Simulation summary

Zn monomer on Cu(100) by transition-state theory on RPBE with r2SCAN+rVV10's prefactor (remark: the same calculation in r2SCAN+rVV10 missed its lab check on barriers; the prefactor is assumed, and may be tenfold off) → kex per path, adatom ↔ surface atom (T = 25 °C) 0.44 s⁻¹, kex per path, adatom ↔ surface atom (T = 100 °C) 170 s⁻¹, kex per path, adatom ↔ surface atom (T = 250 °C) 160000 s⁻¹, kex per path, adatom ↔ surface atom (T = 400 °C) 7e+06 s⁻¹
a single Cu adatom on Al(111) with Ge in a quarter of its top layer by transition-state theory on RPBE with r2SCAN+rVV10's prefactor (remark: not checked against measurements; the adatom is metastable, as it's lower once it enters or rearranges the surface; the added element's arrangement is assumed) → kex per path, adatom ↔ surface atom (T = 25 °C) 1.7e+10 s⁻¹, kex per path, adatom ↔ surface atom (T = 100 °C) 4.6e+10 s⁻¹
single W adatom on Mo(110) with 0.25 ML Ru substituted into the top layer by transition-state theory on PBEsol with r2SCAN+rVV10's prefactor (remark: not checked against measurements; the added element's arrangement is assumed; the prefactor is assumed, and may be tenfold off) → kex per path, adatom ↔ surface atom (T = 25 °C) 4.1e-17 s⁻¹, kex per path, adatom ↔ surface atom (T = 100 °C) 2.4e-11 s⁻¹, kex per path, adatom ↔ surface atom (T = 250 °C) 9.3e-05 s⁻¹, kex per path, adatom ↔ surface atom (T = 400 °C) 0.41 s⁻¹